binary-encounter-Bethe (BEB) theory on Hartree-Fock orbitals with an ωB97M-V threshold predicts that gaseous GeFCl2 (name: dichlorofluorogermyl radical) (remark: not checked against measurements) has an electron-impact TICS at 100 eV of 9.21 Å², an electron-impact TICS at 200 eV of 7.38 Å², an electron-impact TICS at 500 eV of 4.36 Å² and an electron-impact TICS at 1000 eV of 2.65 Å².
binary-encounter-Bethe (BEB) theory on Hartree-Fock orbitals with an ωB97M-V threshold predicts that gaseous SiH3(OCH2CF3) (name: (2,2,2-trifluoroethoxy)silane) (remark: not checked against measurements) has an electron-impact TICS at 100 eV of 11.1 Å², an electron-impact TICS at 200 eV of 9.69 Å², an electron-impact TICS at 500 eV of 6.14 Å² and an electron-impact TICS at 1000 eV of 3.84 Å².
binary-encounter-Bethe (BEB) theory on Hartree-Fock orbitals with an ωB97M-V threshold gives gaseous InBr3(NHMe2) (name: tribromo(dimethylamine)indium) (remark: not checked against measurements) an electron-impact TICS at 100 eV of 22.0 Å², an electron-impact TICS at 200 eV of 17.2 Å², an electron-impact TICS at 500 eV of 10.0 Å² and an electron-impact TICS at 1000 eV of 6.07 Å².
binary-encounter-Bethe (BEB) theory on Hartree-Fock orbitals with an ωB97M-V threshold predicts that gaseous SnCl3(dmae) (name: trichloro(2-dimethylaminoethoxo)tin) (remark: not checked against measurements) has an electron-impact TICS at 100 eV of 24.4 Å², an electron-impact TICS at 200 eV of 19.4 Å², an electron-impact TICS at 500 eV of 11.4 Å² and an electron-impact TICS at 1000 eV of 6.90 Å².
binary-encounter-Bethe (BEB) theory on Hartree-Fock orbitals with an ωB97M-V threshold gives gaseous SeO (name: selenium monoxide) (remark: not checked against measurements) an electron-impact TICS at 100 eV of 4.90 Å², an electron-impact TICS at 200 eV of 3.90 Å², an electron-impact TICS at 500 eV of 2.30 Å² and an electron-impact TICS at 1000 eV of 1.40 Å².
binary-encounter-Bethe (BEB) theory on Hartree-Fock orbitals with an ωB97M-V threshold predicts that gaseous GaHMeCl (name: chlorohydrido(methyl)gallium) (remark: not checked against measurements) has an electron-impact TICS at 100 eV of 9.09 Å², an electron-impact TICS at 200 eV of 7.24 Å², an electron-impact TICS at 500 eV of 4.37 Å² and an electron-impact TICS at 1000 eV of 2.72 Å².
binary-encounter-Bethe (BEB) theory on Hartree-Fock orbitals with an ωB97M-V threshold gives gaseous TiF4(NHMe2) (name: (dimethylamine)tetrafluorotitanium) (remark: not checked against measurements; Hartree-Fock's electronic state may differ from DFT's) an electron-impact TICS at 100 eV of 13.4 Å², an electron-impact TICS at 200 eV of 11.9 Å², an electron-impact TICS at 500 eV of 7.65 Å² and an electron-impact TICS at 1000 eV of 4.82 Å².
binary-encounter-Bethe (BEB) theory on Hartree-Fock orbitals with an ωB97M-V threshold gives gaseous Si(nPr)F3 (name: trifluoro(propyl)silane) (remark: not checked against measurements) an electron-impact TICS at 100 eV of 12.2 Å², an electron-impact TICS at 200 eV of 10.4 Å², an electron-impact TICS at 500 eV of 6.48 Å² and an electron-impact TICS at 1000 eV of 4.03 Å².
binary-encounter-Bethe (BEB) theory on Hartree-Fock orbitals with an ωB97M-V threshold gives gaseous TiOBr2 (name: dibromooxotitanium) (remark: not checked against measurements; Hartree-Fock's electronic state may differ from DFT's) an electron-impact TICS at 100 eV of 11.3 Å², an electron-impact TICS at 200 eV of 8.87 Å², an electron-impact TICS at 500 eV of 5.20 Å² and an electron-impact TICS at 1000 eV of 3.15 Å².
binary-encounter-Bethe (BEB) theory on Hartree-Fock orbitals with an ωB97M-V threshold gives gaseous TaCl4(dmae) (name: tetrachloro(2-dimethylaminoethoxo)tantalum) (remark: not checked against measurements; Hartree-Fock's electronic state may differ from DFT's) an electron-impact TICS at 100 eV of 27.9 Å², an electron-impact TICS at 200 eV of 22.3 Å², an electron-impact TICS at 500 eV of 13.1 Å² and an electron-impact TICS at 1000 eV of 7.98 Å².
binary-encounter-Bethe (BEB) theory on Hartree-Fock orbitals with an ωB97M-V threshold gives gaseous SiF3(O2CH) (name: trifluoro(formato)silane) (remark: not checked against measurements) an electron-impact TICS at 100 eV of 8.70 Å², an electron-impact TICS at 200 eV of 7.99 Å², an electron-impact TICS at 500 eV of 5.26 Å² and an electron-impact TICS at 1000 eV of 3.34 Å².
binary-encounter-Bethe (BEB) theory on Hartree-Fock orbitals with an ωB97M-V threshold gives gaseous NbCl5(CO) (name: carbonylpentachloroniobium) (remark: not checked against measurements; Hartree-Fock's electronic state may differ from DFT's) an electron-impact TICS at 100 eV of 20.0 Å², an electron-impact TICS at 200 eV of 15.9 Å², an electron-impact TICS at 500 eV of 9.37 Å² and an electron-impact TICS at 1000 eV of 5.68 Å².
binary-encounter-Bethe (BEB) theory on Hartree-Fock orbitals with an ωB97M-V threshold predicts that gaseous ZnMe(CF3) (name: methyl(trifluoromethyl)zinc) (remark: not checked against measurements) has an electron-impact TICS at 100 eV of 9.61 Å², an electron-impact TICS at 200 eV of 8.69 Å², an electron-impact TICS at 500 eV of 5.81 Å² and an electron-impact TICS at 1000 eV of 3.76 Å².
binary-encounter-Bethe (BEB) theory on Hartree-Fock orbitals with an ωB97M-V threshold gives gaseous RhHF2 (name: difluorohydridorhodium) (remark: not checked against measurements; Hartree-Fock's electronic state may differ from DFT's) an electron-impact TICS at 100 eV of 6.52 Å², an electron-impact TICS at 200 eV of 5.94 Å², an electron-impact TICS at 500 eV of 3.91 Å² and an electron-impact TICS at 1000 eV of 2.49 Å².
binary-encounter-Bethe (BEB) theory on Hartree-Fock orbitals with an ωB97M-V threshold predicts that gaseous GeCl4(NH3) (name: amminetetrachlorogermanium) (remark: not checked against measurements) has an electron-impact TICS at 100 eV of 17.4 Å², an electron-impact TICS at 200 eV of 13.5 Å², an electron-impact TICS at 500 eV of 7.74 Å² and an electron-impact TICS at 1000 eV of 4.65 Å².
binary-encounter-Bethe (BEB) theory on Hartree-Fock orbitals with an ωB97M-V threshold predicts that gaseous NH2F (name: fluoroamine) (remark: not checked against measurements) has an electron-impact TICS at 100 eV of 3.55 Å², an electron-impact TICS at 200 eV of 3.15 Å², an electron-impact TICS at 500 eV of 2.02 Å² and an electron-impact TICS at 1000 eV of 1.27 Å².